DFT results

NiGeB2O6 [R-3] (temperature: 300) was studied in Boltzmann equation in r²SCAN+U, where its mean width of the phonons, as a share of their frequency, at 300 K by the Boltzmann equation in r2SCAN+U equals 0.86 % and its share of the lattice thermal conductivity that is tunnelling between modes at 300 K by the Boltzmann equation in r2SCAN+U equals 1.30 %. LiMg5B12 [P6/mmm] was studied in r2SCAN, where its density equals 2.52 g/cm³, its cohesive energy equals 4.85 eV/atom and its states at Fermi level equals 0.223 per eV per atom.